## Sm/InAs(110)
r²SCAN with HSE06 band edges results
remark: this method failed a lab check: a barrier's change between two contacts on one III–V crystal; this method failed a lab check: a barrier's change between two nitrides or other such compounds on Si or Ge; 4f levels left out
electron barrier: -0.60 eV
hole barrier: 0.85 eV